MgCuW$_2$O$_8$ (space group P2) / PBEsol / average Cu-site bond length (6 nearest neighbors): 2.065 angstrom
CuGaTe$_2$ (space group C2/m) / r2SCAN / average Cu-site bond length (6 nearest neighbors): 2.774 angstrom